Simulation summary

formula, space group, functional, result
Y8GeTe4S3, "R-3m, no. 166", r2SCAN+rVV10, ε_2 at 0.5 eV excluding the intraband (Drude) term 43; ε_2 at 0.75 eV excluding the intraband (Drude) term 27; ε_2 at 1 eV excluding the intraband (Drude) term 9.1; ε_2 at 1.25 eV excluding the intraband (Drude) term 5.1; ε_2 at 1.5 eV excluding the intraband (Drude) term 6.9; ε_2 at 2 eV excluding the intraband (Drude) term 9.6
Au4AgCa3, "P4/mmm, no. 123", r2SCAN meta-GGA, ε_2 at 0.5 eV excluding the intraband (Drude) term 78; ε_2 at 0.75 eV excluding the intraband (Drude) term 42; ε_2 at 1 eV excluding the intraband (Drude) term 20; ε_2 at 1.25 eV excluding the intraband (Drude) term 12; ε_2 at 1.5 eV excluding the intraband (Drude) term 9.2; ε_2 at 2 eV excluding the intraband (Drude) term 14
Zn2Sr, "Imma, no. 74", r2SCAN meta-GGA, ε_2 at 3 eV excluding the intraband (Drude) term 7.6; ε_2 at 5 eV excluding the intraband (Drude) term 3.4
ZnRuLa2C, "P4/mmm, no. 123", r2SCAN meta-GGA, ε_2 at 0.5 eV excluding the intraband (Drude) term 33; ε_2 at 0.75 eV excluding the intraband (Drude) term 37; ε_2 at 1 eV excluding the intraband (Drude) term 28; ε_2 at 1.25 eV excluding the intraband (Drude) term 26; ε_2 at 1.5 eV excluding the intraband (Drude) term 33; ε_2 at 2 eV excluding the intraband (Drude) term 16
Zn7Cu, "P-6m2, no. 187", r2SCAN meta-GGA, ε_2 at 0.5 eV excluding the intraband (Drude) term 50; ε_2 at 0.75 eV excluding the intraband (Drude) term 11; ε_2 at 1 eV excluding the intraband (Drude) term 5.3; ε_2 at 1.25 eV excluding the intraband (Drude) term 6.1; ε_2 at 1.5 eV excluding the intraband (Drude) term 27; ε_2 at 2 eV excluding the intraband (Drude) term 50
Sn4Pd4Sr3, "Immm, no. 71", r2SCAN meta-GGA, ε_2 at 0.5 eV excluding the intraband (Drude) term 50; ε_2 at 0.75 eV excluding the intraband (Drude) term 36; ε_2 at 1 eV excluding the intraband (Drude) term 30; ε_2 at 1.25 eV excluding the intraband (Drude) term 23; ε_2 at 1.5 eV excluding the intraband (Drude) term 16; ε_2 at 2 eV excluding the intraband (Drude) term 8.2
Zn2Mg6La, "P4/mmm, no. 123", r2SCAN meta-GGA, ε_2 at 0.5 eV excluding the intraband (Drude) term 83; ε_2 at 0.75 eV excluding the intraband (Drude) term 41; ε_2 at 1 eV excluding the intraband (Drude) term 36; ε_2 at 1.25 eV excluding the intraband (Drude) term 46; ε_2 at 1.5 eV excluding the intraband (Drude) term 38; ε_2 at 2 eV excluding the intraband (Drude) term 23
Cu3Rh2Sc4, "C2/m, no. 12", r2SCAN meta-GGA, ε_2 at 0.5 eV excluding the intraband (Drude) term 91; ε_2 at 0.75 eV excluding the intraband (Drude) term 57; ε_2 at 1 eV excluding the intraband (Drude) term 40; ε_2 at 1.25 eV excluding the intraband (Drude) term 28; ε_2 at 1.5 eV excluding the intraband (Drude) term 20; ε_2 at 2 eV excluding the intraband (Drude) term 12